First-principles data

Ti$_{2}$OsAl (#225) / r²SCAN / calculated E$_{gap}$ 0.00 eV
LiCuHgHfO$_{4}$ (#10) / HSE / calculated E$_{gap}$ 3.25 eV
Mg$_{2}$Hg$_{8}$SeS$_{9}$ (#81) / an optimally tuned hybrid with spin-orbit coupling / calculated E$_{gap}$ 1.26 eV
TlGeCl$_{3}$ (#33) / DD-r²SCANH with spin-orbit coupling / calculated E$_{gap}$ 4.15 eV
Li$_{3}$AsSe$_{4}$ (#121) / HSE / calculated E$_{gap}$ 2.42 eV
arsenic dioxide (#15) / G0W0 with spin-orbit coupling / calculated E$_{gap}$ 4.22 eV
InSiAsO6 (P312) / DD-r²SCANH with spin-orbit coupling / calculated E$_{gap}$ 6.10 eV
Ba$_{3}$AlAs$_{3}$ (#64) / HSE / calculated E$_{gap}$ 1.25 eV